Simulation summary

GGA-PBEsol predicts that GaAl2P3 (gallium aluminum phosphide) in P3m1 ((11-20) plane strained biaxially by -0.5%) has a calculated lowest direct bandgap of 2.011 eV. WC gives CsNaPdI2Br4 in I-4m2 a calculated lowest direct bandgap of 0.568 eV.